compound; symmetry; case; theory; remark; result
an extra Ir atom in amorphous La2O3; -; charge 0, mean over cells' lowest sites; HSE06 on r2SCAN geometries; "not checked against measurements; a learned potential made the glass; charge or spin leaves the guest in some cells; the glass settled further in some cells"; solution energy with a gas-phase Ir atom as reference -4.40 eV
amorphous oxide of In and Ga in the atomic ratio 1:5; -; "Ga atom (bonded to 4 O; to 5 O without the defect; 2.20 Å from the defect) at an O vacancy (charge +2; the missing O was bonded to 4 Ga; nearest metals Ga at 2.2 Å, Ga at 2.3 Å, Ga at 3.1 Å, Ga at 3.1 Å and Ga at 3.1 Å)"; DFT (r2SCAN); "such values missed their lab check; a learned potential made the glass; includes a lasting rearrangement of the glass"; "⁷¹Ga quadrupole coupling C_Q (eQV_zz/h) 10.2 MHz; electric field gradient asymmetry parameter 0.85"
addition reaction MoO2Cl2 + HF → MoO(OH)Cl2F in the gas phase; -; -; transition-state theory with Eckart tunneling on ωB97M-V//ωB97X-D3(BJ); "not checked against measurements; may be far slower at low pressure"; "high-pressure-limit log₁₀(reaction efficiency per collision) at 100 °C -12.3; high-pressure-limit log₁₀(reaction efficiency per collision) at 200 °C -10.6; high-pressure-limit log₁₀(reaction efficiency per collision) at 300 °C -9.5; high-pressure-limit log₁₀(reaction efficiency per collision) at 400 °C -8.7"
hydrogenated silicon-rich silicon nitride (SRN, a-SiN:H, H atomic fraction 13%) represented by Si52N56H16; -; one H2 molecule, at rest in the deepest energy well of a single cell, centered 2.73 Å from the closest atom of the undisturbed matrix, with a closest H–H contact of 2.65 Å; r2SCAN+rVV10; the glass is a bond-switching model; "rigid-host harmonic ω_max of the guest 4330 cm-1; 2nd highest harmonic frequency of the guest (host atoms fixed) 270 cm-1; 3rd highest harmonic vibrational wavenumber of the guest in the rigid glass 250 cm-1; 4th highest harmonic frequency of the guest (host atoms fixed) 200 cm-1; 5th highest harmonic frequency of the guest (host atoms fixed) 170 cm-1"
clean Ru(0001); -; ordered monolayer of the phosphonic acid C12H27O3P (R-PO(OH)2 → RPO3H* + ½ H2, R = dodecyl), 4.54 × 10¹⁴ molecules/cm², 2 per cell; optB88-vdW on rev-vdW-DF2 geometries; "this kind of calculation missed its lab check; such changes were mostly too negative; noisy by about 0.05 eV"; work function change upon coating -2.64 eV
NH-terminated TiN(111) (1 ML of NH on the sites of the next N layer); -; "O atom (in CO2; bonded to C, and to 3 Ti of the surface) of reacted CO2 (turned into CHNO2 (with NH from the slab, on Ti)), at a coverage of 1.08/nm²"; r2SCAN on r2SCAN+rVV10 geometries; "an idealized termination; other products may be lower"; "ground-state partial charge on O from Bader analysis -1.23 e; net Bader charge of the core-ionized oxygen atom, core-hole charge included -0.77 e; Bader electrons gained by the adsorbate upon core-hole creation (overestimates the charge transfer) 0.51"
TiAl3; I4/mmm; vacancy-assisted Re migration, from substitutional Re on the Al sublattice plus an Al vacancy, the most stable pair having Re on an Ti site; DFT (r2SCAN); "not checked against measurements; activation energies built on it missed their lab check"; "migration barrier within the (001) plane 1.79 eV; upper-bound activation energy for migration in three dimensions 2.29 eV; highest saddle-point energy for solute jumps, relative to the most stable solute–vacancy pair 1.79 eV"
interstitial C near the interface of nitrided SiO2 on 4H-SiC(11-20); -; 5.3 Å into the amorphous SiO2 from interface 2, bonded to 1 O + 1 Si at charge +2, bonded to 1 O + 2 Si at charge -1; HISS; "one site in one model; a metastable level in HSE06; includes a wider rearrangement of the stack; the same calculation in HSE06 missed its lab check"; "(+2/+1) charge transition level above the VBM of 4H-SiC 0.73 eV; (+1/0) charge transition level above the VBM of 4H-SiC 0.08 eV"
H-passivated Si(110); -; reaction H* + H* → H2(g) (recombinative desorption) at two top atoms that face each other across a trough (Si-H and Si-H), 1.25 nm² surface cell; transition-state theory on HSE06-D3(BJ)//r2SCAN+rVV10; r2SCAN+rVV10 missed its lab check on barriers; "lg(k/s⁻¹) at 400 °C -2.8; lg(k/s⁻¹) at 600 °C 1.2; lg(k/s⁻¹) at 800 °C 3.7; lg(k/s⁻¹) at 1000 °C 5.5"
Pca2₁ Hf0.5Zr0.5O2 with Ba on 6.25% and Nb on 12.5% of the cation sites; -; σ = 0, Hf13Zr13Nb4Ba2O64 SQS (one configuration), homogeneous P reversal through Pbcm, O anions traversing the metal planes; HSE06 on r2SCAN+rVV10 geometries; not checked against measurements; activation barrier for ferroelectric switching 98.7 meV per formula unit
hydroxylated β-Ga2O3(010), with 5.8 terminal OH and 5.8 bridging OH per nm²; -; "surface O atom (bonded to 2 H and Ga; donating 2 H bonds to O; 0.1 Å below the adsorbate-free surface's top heavy atom) beside reacted MoF6 (split into F5MoO (with O from the slab, on Ga) and F (on Ga)), coverage 0.73 per nm²"; r2SCAN+rVV10; other products may be lower; "shortest O–H bond 1.00 Å; longest O-H bond distance 1.08 Å; bond length d(O-Ga) 1.85 Å; shortest H···O distance as hydrogen-bond donor 1.37 Å"
decomposition of Al(C2H5)2(Cp)* into Al(C2H5)(Cp)* and C2H5* on Al/Ru-terminated RuAl(110); -; -; optB88-vdW//rev-vdW-DF2; "the same calculation in rev-vdW-DF2 missed its lab check; an adsorbate's ring lies on the surface, and has nearly left its metal"; activation energy (E_a) relative to the adsorbed reactant state 0.08 eV